Calculated properties

| Formula | Symmetry | Case | Functional | Remark | Electron effective mass [electron masses] | observed |
|---|---|---|---|---|---|---|
| Al2YScO6 | P-3m1, trigonal | -0.8% biaxial strain in the (11-20) plane | LDA | - | 0.44 | - |
| ordered CuIn0.5Ga0.5O2 | C2/m, monoclinic | - | PBEsol | - | 0.47 | - |
| TiO2 | Pnma, orthorhombic | - | PBE | - | 2.01 | TiO2 (anatase, I41/amd): electron mass = 1 m_e (approximate) |
| AlIn5Sb6 | P-4m2, tetragonal | at 6 GPa | GLLB-SC | - | 0.05 | - |
| Al4YBN6 | P3m1, trigonal | - | PBE | doubtful | 1.76 | - |
| HfZr3O8 | Pmm2 | -0.8% uniaxial strain along [010] | RPBE | - | 0.83 | - |
| ordered Sc0.8In0.2N | Immm, orthorhombic | -1.2% uniaxial strain along [001] | r2SCAN | - | 0.34 | - |
| ordered GaSe0.5S0.5 | P63mc, hexagonal | +1% uniaxial strain along [1-100] | PBEsol+D3 | doubtful | 0.42 | - |
| ordered WSe1.5S0.5 | - | 2D form, +2% uniaxial strain along a shortest lattice vector | PBE | - | 0.32 | - |
| ZnCl2 | R-3m, rhombohedral | on the lattice of MnCl2 | LDA | - | 0.35 | - |
| Li4ScNbN4 | P2/m | -3% uniaxial strain along [100] | PBEsol | - | 0.62 | - |
| ordered CdSe0.4Te0.6 | Cm, monoclinic | - | PBE | - | 0.05 | - |
| AlGaYN3 | Cm, monoclinic | +3% uniaxial strain along [100], other dimensions held | PBE | - | 0.72 | - |
| SrSnTi2O6 | Amm2 | - | r2SCAN | - | 0.90 | - |
| ordered Mg0.4Zn0.6O | Imm2, orthorhombic | -3% uniaxial strain along [100] | PBEsol | - | 0.24 | - |
| Al2PAs | R3m | - | LDA | - | 0.31 | - |
| Li2Cu2NCl | Immm | +1.5% biaxial strain in the (010) plane, other dimensions held | r2SCAN | doubtful | 0.70 | - |
| La4O4SSe | P2/m, monoclinic | +2.4% biaxial strain in the (001) plane | PBE | - | 1.01 | - |
| Na2CO3 | P63/mmc | +3% biaxial strain in the (0001) plane | WC | - | 0.61 | - |
| anti-Ruddlesden-Popper Ca4P2O | - | - | LDA | - | 0.26 | - |
| ordered CdS0.5Se0.5 | P3m1, trigonal | - | PBE | - | 0.09 | - |
| In3Sc2Y3N8 | Cm, monoclinic | - | r2SCAN+rVV10 | - | 0.41 | - |
| PbGe3S2Se2 | Imm2, orthorhombic | - | optB88-vdW | - | 0.84 | - |
| In3Ga3AlP7 | R3m | - | PBE | - | 0.08 | - |
| AlGaO3 | R-3, rhombohedral | +2.4% uniaxial strain along [0001] | rSCAN | - | 0.32 | - |
| ordered AlAs0.25Sb0.75 | Amm2, orthorhombic | - | PBEsol+D3 | - | 0.13 | - |
| Li2PNO2 | Cmc21 | +1% biaxial strain in the (010) plane | revPBE+D3(BJ) | - | 0.57 | - |
| Sn2ZrN4 | Pm, monoclinic | - | PBE | - | 0.22 | - |
| AlScYN3 | P3m1, trigonal | - | PBEsol | doubtful: the gap is so narrow that the bands may be inverted | 0.27 | - |
| SnZrSSe3 | P3m1, trigonal | +2.4% biaxial strain in the (0001) plane, other dimensions held | rev-vdW-DF2 | - | 0.44 | - |
| GeSi2 | I-4m2 | -1% uniaxial strain along [001] | GFN1-xTB (tight binding) | - | 0.38 | - |
| demicheleite-(Cl) (BiSCl) | Pnma, orthorhombic | - | PBE+D3(BJ) | - | 0.79 | - |